First-principles data

According to HSE06, KLu2F7 (Cmmm, no. 65) has a calculated least direct gap of 9.10 eV.
At the PBE level, BaBeAsH (P3m1, no. 156) shows a density of 4.98 g/cm³, an energy above competing phases of -99 meV/atom and a cohesive energy of 3.40 eV/atom.
According to PBE, MoSi2-type Hf2Cu (I4/mmm) has a density of 12.33 g/cm³, an energy above competing phases of -53 meV/atom, a cohesive energy of 5.61 eV/atom and a states at Fermi level of 0.49 per eV per atom.
According to r²SCAN+rVV10, matlockite-type CaHBr has a formation energy of -1.55 eV per atom.
At the r2SCAN level, CsAlO2 (Fd-3m) shows a density of 4.75 g/cm³, an energy above competing phases of -162 meV/atom and a cohesive energy of 5.26 eV/atom.
According to r²SCAN with spin-orbit coupling, RbSnBi (P63mc, no. 186) has a band gap with spin-orbit coupling in r2SCAN of 0.15 eV.
According to r2SCAN, PdCuAu2 (P4/nmm) has a formation energy of -0.05 eV per atom.
At the HSE06 level, CsGeBrCl2 (Cm, no. 8) shows a calculated band gap of 1.74 eV.
At the HSE06 level, RbGe2Cl5 (Ama2, no. 40) shows a calculated band gap of 3.71 eV.
According to r2SCAN, Np2Pt3Si4 (P21/c) has a density of 12.14 g/cm³, an energy above competing phases of 233 meV/atom, a cohesive energy of 5.71 eV/atom and a states at Fermi level of 0.40 per eV per atom.
At the HSE06 level, Ru3As4Te2 (P21/c, no. 14) shows a calculated least direct gap of 1.78 eV.
At the PBE level, Ca2Pt2Ge (C2/c, no. 15) shows a volume of 21.5 Å³ per atom.
According to derived from G₀W₀@HSE06, perovskite NaSbO3 has a widening of HSE06's gap by G0W0 of 1.11 eV.
According to r²SCAN+rVV10, Sn2SiS4 (P21/c, no. 14) has a share of Sn s in the valence edge of 22 %.
According to the calculation of magnetocrystalline anisotropy (cubic symmetry alone, to second order), L21 Ni2MnGe has an anisotropy constant K in PBE of 0.00 MJ/m³, an anisotropy energy per magnetic atom in PBE of 0.000 meV, an anisotropy field in PBE of 0.0 T, a magnetic hardness κ in PBE of 0.00 and a bound on the energy product in PBE of 0 kJ/m³.
At the r²SCANh level, NaSr3TaO6 (R-3c, no. 167) shows a calculated least direct gap of 5.26 eV, a calculated band gap with spin-orbit coupling of 5.25 eV, a density of 5.86 g/cm³ and an energy above competing phases of -43 meV/atom.